DFT results

formula  space group  system  functional  result
BaPdCuGa2  P4/nmm, no. 129  (110) face, 8.7 Å thick film  hybrid DFT (HSE06)  DOS near E_F (about ±0.2 eV) 0.441 states/eV per atom
ordered TaW0.5Mo0.5C2  P3m1, no. 156  (11-20) face, 7.4 Å thick film  r²SCAN+SOC  DOS near E_F (about ±0.2 eV) 0.501 states/eV per atom
Hf2GaN  P63/mmc, no. 194  (10-10) face, 5.5 Å thick film  r²SCAN+SOC  DOS near E_F (about ±0.2 eV) 0.390 states/eV per atom
Mg4ZnSn3  P4/mmm, no. 123  (110) face, 6.8 Å thick film  r²SCAN+D3(BJ)-ATM  DOS near E_F (about ±0.2 eV) 0.393 states/eV per atom
RhGa4  P-421c, no. 114  -  optB86b-vdW  DOS near E_F (about ±0.2 eV) 0.283 states/eV per atom
Co4Pt3Pd2Ni  P4/mmm, no. 123  (110) face, 3.8 Å thick film  DFT-PBEsol  DOS near E_F (about ±0.2 eV) 1.512 states/eV per atom; spin polarization near the Fermi level -69.60 %; maximum site-projected spin moment 2.067 Bohr magnetons
Mn3Ga2Al2  C2/m  (100) surface, 8.1 Å film  DFT (r2SCAN)  DOS near E_F (about ±0.2 eV) 0.581 states/eV per atom; spin polarization near the Fermi level -31.72 %; maximum site-projected spin moment 3.734 Bohr magnetons
Ru2Al3  I4/mmm, no. 139  -  OFR2  DOS near E_F (about ±0.2 eV) 0.265 states/eV per atom